| Crystal | Space group | Case | Method | Result |
|---|---|---|---|---|
| Hf3ZrS4Se4 | Pm | sheet, 2 layers | PBE+D3(BJ) | E_vac − E_VBM 5.75 eV |
| Al3In2N6Sc | P31m, trigonal | neutral Al vacancy, 36-atom cell, from the pure elements | PET-OMat-S (machine-learned potential) | E_f 8.53 eV |